We ran rVV10 on B7N4P3 (space group Cm) and found that its bulk modulus is 88 GPa.
We ran HSE on ordered Al0.25In0.5Ga0.25Te0.25Se0.25S0.5 (space group #6) and found that its hole mass (harmonic mean over directions) is 0.543 m_e.
When Fe substituting for Cd in chalcopyrite CdGeP2 (space group I-42d) (1 in 8) is calculated with r2SCAN+rVV10, the substitution energy is 0.69 eV.
When a Cd atom occupying an Al lattice site (site 2 of 2) in La12AgAl3 intermetallic (space group #123) (1 out of 6) is calculated with DFT-LDA, the density of states within about 0.4 eV of the Fermi level is 1.337 states/eV per atom.
When the (100) surface plane of ZrMoSi (zirconium molybdenum silicide) (space group #62) (thickness t = 10.4 Å) is calculated with HISS, the work function is 2.87 eV.
We ran PET-OMat-S (machine-learned potential) on the (001) surface of ZrTa5Mo6 (space group Immm) (6.8 Å film) and found that its surface energy is 2.65 J/m2.
When Ag4Hg2SeSI4 (space group Cm) is calculated with HSE (remark: doubtful: it includes the strain energy of another functional's geometry), the energy of mixing from Ag2HgSI2 and Ag2HgSeI2 in the Cmc21 structure is 0.458 meV/atom.
We ran PET-OMat-S (machine-learned potential) on a Cd atom occupying a Ge lattice site in beta-MoGe2 (1 out of 18) and found that its substitution energy is 1.58 eV.